Calculated properties

rev-vdW-DF2 gives CH3OH* → CH3O* + H* on Ru(0001) already carrying 5.9 × 10¹⁴ Cl adatoms/cm² (1.02 nm² cell) (remark: this method missed its lab check on clean surfaces' barriers; any barrier to entering the layer is left out) a transition-state energy referenced to the vapor-phase reactant of 0.07 eV.
r2SCAN+rVV10//rev-vdW-DF2 predicts that SiH3Cl* → SiH2Cl* + H* over Si-terminated NiSi2(111) in the presence of 5.2 CH2CHCH2 per nm² (1.15 nm² cell) (remark: the same calculation in rev-vdW-DF2 missed its lab check on clean surfaces' barriers; the layer has a lower arrangement that the search missed; the surface itself rearranges; the layer rearranges into a higher form than its reference, and a lower one may exist; the search may have missed a lower arrangement of the layer) has a transition-state energy referenced to the vapor-phase reactant of 0.94 eV and a transition-state destabilisation relative to the clean surface, both energies referenced to the gas (positive = less stable) of 0.67 eV.
r2SCAN+rVV10//rev-vdW-DF2 gives bond cleavage in SiHCl3* giving SiHCl2* + Cl* on Si-terminated C54-TiSi2(111) after preadsorption of 17.6 Ti atoms nm⁻² (1.36 nm² cell) (remark: the same calculation in rev-vdW-DF2 missed its lab check on clean surfaces' barriers; the program warned about an electronic state; the path may rise further; only an estimate, as no saddle converged; a reactant or product has no intact minimum; further bonds break past the saddle) a transition-state energy referenced to the vapor-phase reactant of -0.43 eV.
r2SCAN+rVV10//rev-vdW-DF2 predicts that Cl loss from SiH2Cl2* to give SiH2Cl* and Cl* on the Si-terminated (112) facet of tetragonal-phase WSi2 already covered by 8.0 Cl adatoms per nm² (1.24 nm² cell) (remark: the same calculation in rev-vdW-DF2 missed its lab check on clean surfaces' barriers; the layer has a lower arrangement that the search missed; the barrier may be too high, as the path starts above the reactants' lowest state; the surface itself rearranges; counts from the reactant's rearranged layer; the top may be too high, as its layer is in a higher form than the reactant's; may include a further rebuilding of the surface) has a transition-state energy referenced to the vapor-phase reactant of 2.07 eV and a transition-state destabilisation relative to the clean surface, both energies referenced to the gas (positive = less stable) of 1.89 eV.
RPBE//rev-vdW-DF2 predicts that the dissociation of adsorbed SiHCl3 into adsorbed SiCl3 and H on the F-covered, Si-terminated Mo3Si(110) surface (14.8 F nm⁻²) (1.35 nm² cell) (remark: the layer has a lower arrangement that the search missed; the surface itself rearranges; counts from the reactant's rearranged layer; the top may be too high, as its layer is in a higher form than the reactant's; may include a further rebuilding of the surface; the barrier may be too low, as DFT didn't follow the whole path) has a transition-state energy referenced to the vapor-phase reactant of 2.81 eV.
r2SCAN+rVV10//rev-vdW-DF2 predicts that the reaction HCN* → CH* + N* on Ir(111) precovered with 3.9 N per nm² (1.03 nm² cell) (remark: the same calculation in rev-vdW-DF2 missed its lab check on clean surfaces' barriers; the barrier may be too high, as the path starts above the reactants' lowest state; the layer rearranges into a higher form than its reference, and a lower one may exist; any barrier to entering the layer is left out) has a transition-state energy referenced to the vapor-phase reactant of 0.07 eV.
optB88-vdW//rev-vdW-DF2 predicts that H abstraction from the hfac ligand, Rh(hfac)(CO)2* → Rh(CF3C(O)CC(CF3)O)(CO)2* + H*, on B-covered Rh(111) (23.5 nm⁻²) (1.57 nm² cell, hfac: hexafluoroacetylacetonate) (remark: the same calculation in rev-vdW-DF2 missed its lab check on clean surfaces' barriers; the layer has a lower arrangement that the search missed; the barrier may be too high, as the path starts above the reactants' lowest state; the surface itself rearranges; the layer rearranges into a higher form than its reference, and a lower one may exist; the search may have missed a lower arrangement of the layer; only an estimate, as no saddle converged) has a transition-state energy referenced to the vapor-phase reactant of -1.31 eV and a transition-state destabilisation relative to the clean surface, both energies referenced to the gas (positive = less stable) of 0.61 eV.
r2SCAN+rVV10//rev-vdW-DF2 predicts that Si3H8* → SiH3SiHSiH3* + H* over Si-terminated TaSi2(10-12) in the presence of 7.9 CH3O per nm² (1.53 nm² cell) (remark: the same calculation in rev-vdW-DF2 missed its lab check on clean surfaces' barriers; the layer has a lower arrangement that the search missed; the surface itself rearranges; counts from the reactant's rearranged layer; the top may be too high, as its layer is in a higher form than the reactant's; the search may have missed a lower arrangement of the layer; may include a further rebuilding of the surface; getting through the layer probably has a higher barrier; only an estimate, as no saddle converged; further bonds break past the saddle) has a transition-state energy referenced to the vapor-phase reactant of 1.07 eV.
RPBE//rev-vdW-DF2 predicts that dissociation of adsorbed SiH3CH3 into SiH2CH3* and H* on Si-terminated CoSi2(111) bearing 3.4 acetylacetonate per nm² (1.49 nm² cell, acac: acetylacetonate) (remark: the layer has a lower arrangement that the search missed) has a transition-state energy referenced to the vapor-phase reactant of 2.43 eV.
r2SCAN+rVV10//rev-vdW-DF2 gives the reaction MoH2Cp2* → MoH2(cyclo[CCHCHCHCH])(Cp)* + H* on Mo(111) (remark: the same calculation in rev-vdW-DF2 missed its lab check; it probably has a faster way to split; only an estimate, as no saddle converged; further bonds break past the saddle) a transition-state energy referenced to the vapor-phase reactant of -4.45 eV.
RPBE//rev-vdW-DF2 predicts that the reaction Al(Cp)* → Al* + (Cp)* on Al-terminated NiAl(100) (remark: the barrier may be far too high, as the path may not begin at the reactant's lowest pose) has a transition-state energy referenced to the vapor-phase reactant of -0.87 eV.
RPBE//rev-vdW-DF2 gives the dissociation of SiHI3* into SiI3* and H* on the Si-terminated HfSi(210) surface (lattice parameters b < c < a) (remark: it probably has a faster way to split; only an estimate, as no saddle converged; further bonds break past the saddle) a transition-state energy referenced to the vapor-phase reactant of -0.10 eV.
optB88-vdW//rev-vdW-DF2 predicts that the reaction Co(acac)2* → Co(CH3C(O)CHC(CH2)O)(acac)* + H* on Co/Si-terminated CoSi(100) precovered with 3.8 I per nm² (1.56 nm² cell, acac: acetylacetonate) (remark: the same calculation in rev-vdW-DF2 missed its lab check on clean surfaces' barriers; the barrier may be too high, as the path starts above the reactants' lowest state; the search may have missed a lower arrangement of the layer) has a transition-state energy referenced to the vapor-phase reactant of -0.87 eV and a transition-state destabilisation relative to the clean surface, both energies referenced to the gas (positive = less stable) of 1.44 eV.
RPBE//rev-vdW-DF2 predicts that the reaction Ni(CH2CHCH2)(Cp)* → Ni(Cp)* + CH2CHCH2* on Ni/Si-terminated NiSi(111) precovered with 3.5 CH3 per nm² (1.16 nm² cell) (remark: the layer rearranges into a higher form than its reference, and a lower one may exist; DFT didn't follow the whole path) has a transition-state energy referenced to the vapor-phase reactant of 1.12 eV.
rev-vdW-DF2 predicts that the dissociation of adsorbed TaF5 into adsorbed TaF4 and F on the Ta-covered, Al-terminated Al3Ta(110) surface (17.9 Ta nm⁻²) (1.4 nm² cell) (remark: this method missed its lab check on clean surfaces' barriers) has a transition-state energy referenced to the vapor-phase reactant of -4.33 eV and a transition-state destabilisation relative to the clean surface, both energies referenced to the gas (positive = less stable) of -2.23 eV.
optB88-vdW//rev-vdW-DF2 gives the reaction AlI3* → AlI2* + I* on Al-terminated γ-TiAl(110) precovered with 3.7 CH3CH(CH3)O per nm² (1.37 nm² cell) (remark: the same calculation in rev-vdW-DF2 missed its lab check on clean surfaces' barriers; the saddle has no imaginary mode on a rigid slab; the layer rearranges into a higher form than its reference, and a lower one may exist; the search may have missed a lower arrangement of the layer; the barrier may be too low, as DFT didn't follow the whole path; any barrier to entering the layer is left out; an earlier saddle may be higher) a transition-state energy referenced to the vapor-phase reactant of -0.63 eV.